Within r²SCAN, CaMgN2H2 (P3m1) is found to have a magnetic moment per atom of 0.0 μB/atom.
ScZr2Ru2Cu (P-3m1) was studied in PBE, where its magnetic moment per atom equals 0.0 μB/atom.
Sr2Mg2AgP3 (#194) was studied in r²SCAN, where its magnetic moment per atom equals 0.0 μB/atom.
ZrNiPt2 (#123) was studied in PBEsol, where its magnetic moment per atom equals 0.0 μB/atom.
SrI2F (P4/nmm) was studied in rev-vdW-DF2, where its magnetic moment per atom equals 0.0 μB/atom.
Within r²SCAN, ordered Sr0.75Ca0.25Sn4 (#44) is found to have a magnetic moment per atom of 0.0 μB/atom.
Within r²SCAN, CaY5P4 (P-3m1) (remark: the magnetic order is undecided) is found to have a magnetic moment per atom of 0.0 μB/atom.
Within r2SCAN+rVV10, K2Na(BF4)3 (#19) is found to have a magnetic moment per atom of 0.0 μB/atom.